{"compound": "NdRh6Sb4", "space_group": "#187", "system": "(20-21) facet", "method": "RPBE", "energy of oxygen adsorption with the revised Perdew–Burke–Ernzerhof (RPBE) functional [eV]": -0.33, "DFT-RPBE CO adsorption energy [eV]": -2.22, "ΔE_O* − ΔE_CO* from RPBE [eV]": 1.89}
{"compound": "Tl2Rh5O10", "space_group": "#11", "system": "(010) facet", "method": "RPBE", "remark": "relaxed again to a volume 9% larger than its try's", "energy of oxygen adsorption with the revised Perdew–Burke–Ernzerhof (RPBE) functional [eV]": 3.22, "energy of chlorine adsorption with the revised Perdew–Burke–Ernzerhof (RPBE) functional [eV]": -0.11, "RPBE adsorption energy difference E_ads(O) − E_ads(Cl) [eV]": 3.33}
{"compound": "Au2TlAl3", "space_group": "#166", "system": "(0001) facet, slab: large", "method": "RPBE", "energy of oxygen adsorption with the revised Perdew–Burke–Ernzerhof (RPBE) functional [eV]": 0.63}
{"compound": "PrNiRhAs2", "space_group": "#129", "system": "(112) facet", "method": "RPBE", "energy of oxygen adsorption with the revised Perdew–Burke–Ernzerhof (RPBE) functional [eV]": 0.49, "DFT-RPBE CO adsorption energy [eV]": -1.34, "ΔE_O* − ΔE_CO* from RPBE [eV]": 1.84}
{"compound": "RhPtAs4", "space_group": "#14", "system": "slab: large", "method": "RPBE", "energy of oxygen adsorption with the revised Perdew–Burke–Ernzerhof (RPBE) functional [eV]": 1.34, "DFT-RPBE OH adsorption energy [eV]": -0.01, "ΔE_O* − ΔE_OH* from RPBE [eV]": 1.35}
{"compound": "ScTiNb2C3N", "space_group": "#160", "system": "(10-116) facet", "method": "RPBE", "energy of oxygen adsorption with the revised Perdew–Burke–Ernzerhof (RPBE) functional [eV]": -0.20}
{"compound": "YAu2", "space_group": "I4/mmm", "system": "(110) surface", "method": "RPBE", "energy of oxygen adsorption with the revised Perdew–Burke–Ernzerhof (RPBE) functional [eV]": 0.46, "DFT-RPBE CO adsorption energy [eV]": -0.47, "ΔE_O* − ΔE_CO* from RPBE [eV]": 0.92}
{"compound": "Cu6Ga2Al", "space_group": "#189", "system": "(11-21) facet", "method": "RPBE", "remark": "relaxed again to a volume 9% larger than its try's", "energy of oxygen adsorption with the revised Perdew–Burke–Ernzerhof (RPBE) functional [eV]": -0.03, "DFT-RPBE CO adsorption energy [eV]": -0.47, "ΔE_O* − ΔE_CO* from RPBE [eV]": 0.43}
{"compound": "Pd3Bi", "space_group": "Pmma", "system": "(100) surface", "method": "RPBE", "energy of oxygen adsorption with the revised Perdew–Burke–Ernzerhof (RPBE) functional [eV]": 1.80, "DFT-RPBE OH adsorption energy [eV]": 0.80, "ΔE_O* − ΔE_OH* from RPBE [eV]": 1.00}
{"compound": "Rb2Ir3O8", "space_group": "#166", "system": "(0001) facet, slab: large", "method": "RPBE", "energy of oxygen adsorption with the revised Perdew–Burke–Ernzerhof (RPBE) functional [eV]": 2.87}
{"compound": "MgCr2Pd5Pt4", "space_group": "P4/mmm", "system": "(001) surface", "method": "RPBE", "energy of oxygen adsorption with the revised Perdew–Burke–Ernzerhof (RPBE) functional [eV]": 0.56, "DFT-RPBE CO adsorption energy [eV]": -1.23, "ΔE_O* − ΔE_CO* from RPBE [eV]": 1.80}
{"compound": "InTaSe2", "space_group": "#187", "system": "(0001) facet", "method": "RPBE", "energy of oxygen adsorption with the revised Perdew–Burke–Ernzerhof (RPBE) functional [eV]": 0.20, "DFT-RPBE CO adsorption energy [eV]": -0.01, "ΔE_O* − ΔE_CO* from RPBE [eV]": 0.22}
{"compound": "Ac3GeS2", "space_group": "#51", "system": "(001) facet", "method": "RPBE", "energy of oxygen adsorption with the revised Perdew–Burke–Ernzerhof (RPBE) functional [eV]": -1.12}
{"compound": "MnPd4In", "space_group": "P21/m", "system": "(013) surface", "method": "RPBE", "energy of oxygen adsorption with the revised Perdew–Burke–Ernzerhof (RPBE) functional [eV]": 0.10, "DFT-RPBE CO adsorption energy [eV]": -1.23, "ΔE_O* − ΔE_CO* from RPBE [eV]": 1.33}
{"compound": "Ni8In3GaN2", "space_group": "P21/m", "system": "(001) surface", "method": "RPBE", "energy of oxygen adsorption with the revised Perdew–Burke–Ernzerhof (RPBE) functional [eV]": 0.69, "DFT-RPBE CO adsorption energy [eV]": -1.31, "ΔE_O* − ΔE_CO* from RPBE [eV]": 2.00}
{"compound": "NdNiSb2", "space_group": "#129", "system": "(101) facet", "method": "RPBE", "energy of oxygen adsorption with the revised Perdew–Burke–Ernzerhof (RPBE) functional [eV]": -0.85}
{"compound": "Co3Pt", "space_group": "#51", "system": "(001) facet, slab: large", "method": "RPBE", "energy of oxygen adsorption with the revised Perdew–Burke–Ernzerhof (RPBE) functional [eV]": 1.05}
{"compound": "TiV5W3Ag", "space_group": "#51", "system": "(001) facet", "method": "RPBE", "energy of oxygen adsorption with the revised Perdew–Burke–Ernzerhof (RPBE) functional [eV]": 0.37}
{"compound": "Ir9HgAl8", "space_group": "#129", "system": "(001) facet, slab: large", "method": "RPBE", "energy of oxygen adsorption with the revised Perdew–Burke–Ernzerhof (RPBE) functional [eV]": 2.30, "DFT-RPBE OOH adsorption energy [eV]": 4.07, "ΔE_O* − ΔE_OOH* from RPBE [eV]": -1.77}
{"compound": "Mn2FeRh4Sb", "space_group": "#141", "system": "(110) facet", "method": "RPBE", "remark": "relaxed again to a c axis 6% longer than its try's", "energy of oxygen adsorption with the revised Perdew–Burke–Ernzerhof (RPBE) functional [eV]": -0.12}
{"compound": "ScTaN", "space_group": "P4/nmm", "system": "(001) surface, slab: large", "method": "RPBE", "energy of oxygen adsorption with the revised Perdew–Burke–Ernzerhof (RPBE) functional [eV]": 1.17}
{"compound": "Na2Hg3In", "space_group": "#187", "system": "(0001) facet", "method": "RPBE", "remark": "relaxed again to a c axis 9% longer than its try's", "energy of oxygen adsorption with the revised Perdew–Burke–Ernzerhof (RPBE) functional [eV]": 0.57, "DFT-RPBE CO adsorption energy [eV]": -0.18, "ΔE_O* − ΔE_CO* from RPBE [eV]": 0.75}
{"compound": "Fe2Ga", "space_group": "#62", "system": "(210) facet", "method": "RPBE", "energy of oxygen adsorption with the revised Perdew–Burke–Ernzerhof (RPBE) functional [eV]": -0.52}
{"compound": "PdPtGa2Al", "space_group": "#156", "system": "(01-11) facet, slab: large", "method": "RPBE", "energy of oxygen adsorption with the revised Perdew–Burke–Ernzerhof (RPBE) functional [eV]": 0.24, "DFT-RPBE CO adsorption energy [eV]": -0.67, "ΔE_O* − ΔE_CO* from RPBE [eV]": 0.91}
{"compound": "RePt3", "space_group": "#166", "system": "(0001) facet, slab: large", "method": "RPBE", "energy of oxygen adsorption with the revised Perdew–Burke–Ernzerhof (RPBE) functional [eV]": 1.95, "DFT-RPBE OH adsorption energy [eV]": 0.74, "ΔE_O* − ΔE_OH* from RPBE [eV]": 1.21}
{"compound": "Mg2Cu3Ga", "space_group": "R-3m", "system": "(10-11) surface", "method": "RPBE", "energy of oxygen adsorption with the revised Perdew–Burke–Ernzerhof (RPBE) functional [eV]": -0.63, "DFT-RPBE CO adsorption energy [eV]": -0.79, "ΔE_O* − ΔE_CO* from RPBE [eV]": 0.17}
{"compound": "Co19Si8B4", "space_group": "#5", "system": "(111) facet", "method": "RPBE", "energy of oxygen adsorption with the revised Perdew–Burke–Ernzerhof (RPBE) functional [eV]": -0.73, "energy of nitrogen adsorption with the revised Perdew–Burke–Ernzerhof (RPBE) functional [eV]": -0.66, "RPBE adsorption energy difference E_ads(N) − E_ads(O) [eV]": 0.07}
{"compound": "CoNi", "space_group": "#166", "system": "(0001) facet, slab: large", "method": "RPBE", "energy of oxygen adsorption with the revised Perdew–Burke–Ernzerhof (RPBE) functional [eV]": 0.43}
{"compound": "NbCoP", "space_group": "#62", "system": "(210) facet", "method": "RPBE", "energy of oxygen adsorption with the revised Perdew–Burke–Ernzerhof (RPBE) functional [eV]": -0.68, "energy of carbon adsorption with the revised Perdew–Burke–Ernzerhof (RPBE) functional [eV]": 2.27, "RPBE adsorption energy difference E_ads(C) − E_ads(O) [eV]": 2.95}
{"compound": "YPd4Cu6Au2", "space_group": "Immm", "system": "(001) surface", "method": "RPBE", "energy of oxygen adsorption with the revised Perdew–Burke–Ernzerhof (RPBE) functional [eV]": 0.40, "DFT-RPBE CO adsorption energy [eV]": -1.08, "ΔE_O* − ΔE_CO* from RPBE [eV]": 1.48}
{"compound": "FeB", "space_group": "P-6m2", "system": "(11-21) surface", "method": "RPBE", "energy of oxygen adsorption with the revised Perdew–Burke–Ernzerhof (RPBE) functional [eV]": -1.08}
{"compound": "post-perovskite NaIrO3", "system": "(010) facet, slab: large", "method": "RPBE", "remark": "relaxed again to a volume 9% larger than its try's", "energy of oxygen adsorption with the revised Perdew–Burke–Ernzerhof (RPBE) functional [eV]": 2.93}